Simulation summary

orthorhombic TlBr2 (Pnna) by r²SCAN+rVV10 (remark: without LO-TO splitting) => highest zone-center phonon frequency 201 cm-1